DFT results

We ran r2SCAN meta-GGA on interstitial H in Ni6Pt5 [P1, #1] and found that its binding energy for single-H insertion is -0.25 eV, its excess volume of the cell with one added H atom over the pristine cell is 2.7 Å3, its ΔM_tot of the cell on adding one H atom is -0.63 Bohr magnetons and its loss of net moment upon insertion of a single hydrogen atom is 0.63 Bohr magnetons. When Ba4Sb6O19 [I23, #197] is calculated with r2SCAN meta-GGA, the theoretical density is 6.02 g/cc, the energy above the convex hull of competing phases is -2 meV/atom and the E_coh per atom is 4.82 eV/atom. We ran r2SCAN meta-GGA on the TaNb2O6(110) surface [P42/mnm, #136] and found that its surface energy σ is 1.16 J/m². We ran r2SCAN meta-GGA on Ti4Ir2N3 [P-3m1, #164] and found that its total magnetic moment per atom is 0.00 μB per atom. We ran r2SCAN+rVV10 on PdHf2Te4 [P-3m1, #164] and found that its theoretical density is 8.72 g/cc, its energy above the convex hull of competing phases is 105 meV/atom, its E_coh per atom is 4.77 eV/atom and its density of states at the Fermi energy is 0.23 per eV per atom. When Fe5Si2Te2 [P42/m, #84] is calculated with r2SCAN meta-GGA, the total magnetic moment per atom is 0.00 μB per atom. When CoReN2 [P-6, #174] is calculated with r2SCAN meta-GGA, the E_f is -0.04 eV/atom. We ran r2SCAN meta-GGA on Ba6Ag5Te9 [Cm, #8] and found that its cell volume per atom is 36.5 Å³ per atom. We ran r2SCAN meta-GGA on Nb8O9N7 [Pmm2, #25] and found that its cell volume per atom is 13.0 Å³ per atom. When Dy12Si12O41 [C2/m, #12] is calculated with r2SCAN meta-GGA (remark: 4f moments left out), the total magnetic moment per atom is 0.00 μB per atom. We ran r2SCAN meta-GGA on NiPdO3 [P21/c] and found that its total magnetic moment per atom is 0.00 μB per atom. We ran r2SCAN+rVV10 on a (221) slab of hafnium oxysulfide (HfOS) [P213, #198] and found that its surface energy σ is 1.23 J/m².